DFT results

| compound | space group | case | method | remark | result |
|---|---|---|---|---|---|
| ilmenite-type calcium stannate | - | tin antisite on the calcium site, at the defect's most favorable μ limit | r²SCAN with HSE06 band edges | further charges may be stable | formation energy with Fermi level in mid gap -0.67 eV |
| WAcTmO6 | P312, No. 149 | actinium-site vacancy, at the defect's most favorable μ limit | r²SCAN with HSE06 band edges | - | formation energy with Fermi level in mid gap 3.06 eV |
| Rh3Pa3Sb4 | I-43d, No. 220 | rhodium-site vacancy | r²SCAN with HSE06 band edges | further charges may be stable | zero phonon line (hole capture at charge 0) 0.56 eV; relaxation energy (hole capture at charge 0) 0.05 eV; emission peak if radiative (hole capture at charge 0) 0.50 eV; emission width at 300 K (hole capture at charge 0) 0.12 eV |
| Pt2ZnAl | P4/mmm | (101) surface, ending in Pt over Al | r²SCAN | - | work function 4.83 eV |
| V6GaSi | Pm-3 | (111) surface, ending in 3 V over Ga and, on the other side, ending in Si over 3 V | r²SCAN | - | mean surface energy 2.55 J/m²; mean tensile surface stress averaged over directions 0.7 N/m |
| Mg3Te2Se | Cc, No. 9 | hydrogen interstitial defect | HSE06 | - | transition level above valence band (+1/-1) 1.47 eV; transition level below conduction band (+1/-1) 1.74 eV |
| silver copper sulfide | Pnma, No. 62 | native copper interstitial, at the defect's most favorable μ limit | r²SCAN with HSE06 band edges | - | formation energy with Fermi level in mid gap 0.79 eV |
| ordered Cd0.2Zn0.8Te0.8Se0.2 | Imm2, No. 44 | cadmium-site vacancy | r²SCAN+rVV10 with HSE06 band edges | further charges may be stable | transition level above valence band (-1/-2) 0.66 eV; transition level below conduction band (-1/-2) 1.37 eV |
| Cr5ZrP3 | P2_1/m, No. 11 | (100)-oriented surface, top layer Cr, then P | r²SCAN | - | moment within spheres of topmost atoms (Cr) 3.46 μB |
| In2TiO5 | Pnma | In vacancy, site 4c at 0.1 0.25 0.08 | r²SCAN with HSE06 band edges | further charges may be stable | transition level above valence band (-1/-3) 1.82 eV; transition level below conduction band (-1/-3) 1.88 eV |
| Ca2P2Se6 | P2_1/c, No. 14 | (011)-oriented surface, top layer CaSe, then Se, from the bulk band edges | r²SCAN | - | electron affinity 3.16 eV |
| chalcopyrite cadmium germanium phosphide | - | oxygen dopant on a phosphorus site | r²SCAN with HSE06 band edges | - | unpaired electrons (charge +1) 0.00; unpaired electrons (charge 0) 1; unpaired electrons (charge -1) 0.00 |
| ScInB2O6 | R-3, No. 148 | zirconium dopant on a scandium site | r²SCAN with HSE06 band edges | further charges may be stable | unpaired electrons (charge +1) 0.00; unpaired electrons (charge 0) 1 |
| chalcopyrite BeSiAs2 | - | native arsenic interstitial, at the defect's most favorable μ limit | r²SCAN with HSE06 band edges | further charges may be stable | formation energy with Fermi level in mid gap 4.27 eV |
| Mg2AsN3 | Cmc2_1, No. 36 | nitrogen-site vacancy, Wyckoff site 8b, x = 0.15, y = 0.19, z = 0.41 | r²SCAN with HSE06 band edges | further charges may be stable | unpaired electrons (charge +2) 1; unpaired electrons (charge +1) 0.00; unpaired electrons (charge 0) 1 |
| Ruddlesden-Popper Al2La2SrO7 | - | fluorine dopant on an oxygen site, Wyckoff site 2b, x = 0, y = 0, z = 0.5 | HSE06 | further charges may be stable | transition level above valence band (+1/0) 4.35 eV; transition level below conduction band (+1/0) 0.02 eV |
| Be2(BO3)F | R-3c | (10-110) surface, ending in half a plane of F over O, from the bulk band edges | HSE06 | - | electron affinity 2.02 eV |
| Al5Co6Mn | Cmmm, No. 65 | (021)-oriented surface, top layer Al, then Co, Al, Co, Al, Co and Mn and, on the other side, top layer Co, then Al, Co, Al, Co and Mn | r²SCAN | - | mean surface energy 2.71 J/m²; mean tensile surface stress averaged over directions 1.1 N/m |
| SnBaGeO5 | C2/c, No. 15 | (110)-oriented surface, top layer O, then Ba | r²SCAN | - | surface energy 0.93 J/m2 |
| zincblende silicon carbide | - | copper dopant on a silicon site | HSE06 | - | transition level above valence band (0/-1) 1.42 eV; transition level below conduction band (0/-1) 0.81 eV; transition level above valence band (-1/-2) 1.98 eV; transition level below conduction band (-1/-2) 0.25 eV |
| L12 SnNi3 | - | (110)-oriented surface, top layer NiSn, then 2 Ni | r²SCAN | - | work function 4.41 eV |
| bismuth oxysulfide | I4/mmm, No. 139 | (101)-oriented surface, top layer Bi, then O | r²SCAN | - | tensile surface stress averaged over directions 0.9 N/m |
| Ag2SiSe3 | P2_1/c, No. 14 | arsenic dopant on a selenium site, Wyck. 4e, frac. coords [0.34, 0.18, 0.02] | r²SCAN with HSE06 band edges | - | emission width at 300 K (electron capture at charge 0) 0.27 eV |
| K6Si2O7 | P2_1/c, No. 14 | silicon-site vacancy | HSE06 | - | transition level above valence band (-1/-2) 3.34 eV; transition level below conduction band (-1/-2) 1.91 eV; transition level above valence band (-2/-3) 4.59 eV; transition level below conduction band (-2/-3) 0.67 eV; transition level above valence band (-3/-4) 4.77 eV; transition level below conduction band (-3/-4) 0.49 eV |
| zincblende magnesium sulfide | - | manganese dopant on a magnesium site | r²SCAN with HSE06 band edges | - | transition level above valence band (+1/0) 0.72 eV; transition level below conduction band (+1/0) 3.81 eV |
| V3Sr2O8 | C2/m, No. 12 | (100)-oriented surface, top layer Sr, then 4 O | r²SCAN+U | The ionisation energy lies outside the usual range, so it may be wrong | moment within spheres of topmost atoms (V) 0.80 μB |
| silicon-I | - | gold on a lattice site paired with a lithium interstitial defect | r²SCAN | - | binding energy (positive if they attract) (Au_Si(0) + Li_i(+1) → Au_Si–Li_i(+1)) 0.32 eV; binding energy (positive if they attract) (Au_Si(-1) + Li_i(+1) → Au_Si–Li_i(0)) 0.73 eV |
| anorthite (CaAl2Si2O8) | P-1 | Mg on Al's site, site 2i at 0.02 0.78 0.56 | r²SCAN with HSE06 band edges | further charges may be stable | transition level above valence band (0/-1) 2.11 eV; transition level below conduction band (0/-1) 4.61 eV |
| Nb3Te | Pm-3n, No. 223 | paired Nb-on-Te and Te-on-Nb antisites, charge: 0 | r²SCAN | - | energy to exchange two nearby atoms 2.03 eV |
| α-BaSnP2O8 | - | (11-2)-oriented surface, top layer O, then O and 2 O, from the bulk band edges | r²SCAN | - | ionization potential 7.97 eV |
| ordered GaSb0.75As0.25 | P-43m, No. 215 | (110)-oriented surface, top layer Ga2SbAs, then Ga2Sb2, from the bulk band edges | r²SCAN+rVV10 | - | ionization potential 4.68 eV |
| Ca5B3O9F | Cm, No. 8 | oxygen antisite on the fluorine site, at the defect's most favorable μ limit | r²SCAN with HSE06 band edges | further charges may be stable | formation energy with Fermi level in mid gap -0.37 eV |